Computed values

Calculations on TaBaAsO6 [P312, no. 149] with r2SCAN meta-GGA yield a single-crystal elastic constant C11 of 234 GPa, a single-crystal elastic constant C12 of 117 GPa, a single-crystal elastic constant C13 of 55.2 GPa, a single-crystal elastic constant C33 of 119 GPa, a single-crystal elastic constant C44 of 36.1 GPa and a single-crystal elastic constant C15 of 18.7 GPa.
Calculations on Ni6OF11 [P1, no. 1] with r2SCAN+U yield a single-crystal elastic constant C11 of 143 GPa, a single-crystal elastic constant C12 of 110 GPa, a single-crystal elastic constant C13 of 101 GPa, a single-crystal elastic constant C22 of 167 GPa, a single-crystal elastic constant C23 of 92.4 GPa and a single-crystal elastic constant C33 of 202 GPa.
With r2SCAN meta-GGA, we obtain for Ta4WMo5 [P4/mmm] a single-crystal elastic constant C11 of 433 GPa, a single-crystal elastic constant C12 of 165 GPa, a single-crystal elastic constant C13 of 162 GPa, a single-crystal elastic constant C33 of 430 GPa, a single-crystal elastic constant C44 of 78.6 GPa and a single-crystal elastic constant C66 of 77.6 GPa.
Calculations on K5V3F14 [Cccm] with r2SCAN+U yield a single-crystal elastic constant C11 of 51.8 GPa, a single-crystal elastic constant C12 of 20.8 GPa, a single-crystal elastic constant C13 of 26.2 GPa, a single-crystal elastic constant C22 of 51.9 GPa, a single-crystal elastic constant C23 of 26.7 GPa and a single-crystal elastic constant C33 of 67.1 GPa.
Calculations on Cr2Fe5SiB2 [P4/mbm] with r2SCAN meta-GGA yield a single-crystal elastic constant C11 of 370 GPa, a single-crystal elastic constant C12 of 125 GPa, a single-crystal elastic constant C13 of 110 GPa, a single-crystal elastic constant C33 of 271 GPa, a single-crystal elastic constant C44 of 199 GPa and a single-crystal elastic constant C66 of 146 GPa.
With r2SCAN meta-GGA, we obtain for ordered YZn2Ga1.5Al0.5 [P-4m2, no. 115] a single-crystal elastic constant C11 of 156 GPa, a single-crystal elastic constant C12 of 44.0 GPa, a single-crystal elastic constant C13 of 60.5 GPa, a single-crystal elastic constant C33 of 153 GPa, a single-crystal elastic constant C44 of 63.4 GPa and a single-crystal elastic constant C66 of 56.4 GPa.
With r2SCAN meta-GGA, we obtain for Mg3RuO6 [R-3] a single-crystal elastic constant C15 of 23.0 GPa.
Calculations on Na5GeAs3 [P21/c, no. 14] with r2SCAN meta-GGA yield a single-crystal elastic constant C46 of 0.7 GPa.
With r2SCAN+rVV10, we obtain for NiKPS4 [P42/mnm, no. 136] a single-crystal elastic constant C11 of 38.9 GPa, a single-crystal elastic constant C12 of 33.6 GPa, a single-crystal elastic constant C13 of 9.3 GPa, a single-crystal elastic constant C33 of 24.2 GPa, a single-crystal elastic constant C44 of 4.0 GPa and a single-crystal elastic constant C66 of 29.3 GPa.
With r2SCAN meta-GGA, we obtain for RuFeYB2 [I-4m2, no. 119] a single-crystal elastic constant C11 of 180 GPa, a single-crystal elastic constant C12 of 67.1 GPa, a single-crystal elastic constant C13 of 54.9 GPa, a single-crystal elastic constant C33 of 155 GPa, a single-crystal elastic constant C44 of 92.1 GPa and a single-crystal elastic constant C66 of 128 GPa.
With r2SCAN meta-GGA, we obtain for PtCuF6 [P-1, no. 2] a single-crystal elastic constant C24 of -2.5 GPa, a single-crystal elastic constant C25 of 9.2 GPa, a single-crystal elastic constant C26 of 6.6 GPa, a single-crystal elastic constant C34 of -3.3 GPa, a single-crystal elastic constant C35 of 3.8 GPa and a single-crystal elastic constant C36 of 3.6 GPa.
With r2SCAN+rVV10, we obtain for Ba2OSe [Cmc21, no. 36] a single-crystal elastic constant C11 of 61.5 GPa, a single-crystal elastic constant C12 of 33.0 GPa, a single-crystal elastic constant C13 of 26.8 GPa, a single-crystal elastic constant C22 of 69.2 GPa, a single-crystal elastic constant C23 of 38.2 GPa and a single-crystal elastic constant C33 of 44.1 GPa.
Calculations on Pd2ZrGa [P63/mmc] with r2SCAN meta-GGA yield a single-crystal elastic constant C11 of 241 GPa, a single-crystal elastic constant C12 of 138 GPa, a single-crystal elastic constant C13 of 107 GPa, a single-crystal elastic constant C33 of 257 GPa and a single-crystal elastic constant C44 of 40.3 GPa.
Calculations on Nb4WRh [P2/m] with r2SCAN meta-GGA yield a single-crystal elastic constant C11 of 317 GPa, a single-crystal elastic constant C12 of 158 GPa, a single-crystal elastic constant C13 of 170 GPa, a single-crystal elastic constant C22 of 307 GPa, a single-crystal elastic constant C23 of 176 GPa and a single-crystal elastic constant C33 of 309 GPa.
With r2SCAN meta-GGA, we obtain for AgSiF5 [C2/c] a single-crystal elastic constant C11 of 82.2 GPa, a single-crystal elastic constant C12 of 23.7 GPa, a single-crystal elastic constant C13 of 60.2 GPa, a single-crystal elastic constant C22 of 39.6 GPa, a single-crystal elastic constant C23 of 29.0 GPa and a single-crystal elastic constant C33 of 90.1 GPa.
Calculations on Ni6Ga8Si [R-3] with r2SCAN meta-GGA yield a single-crystal elastic constant C15 of -5.2 GPa.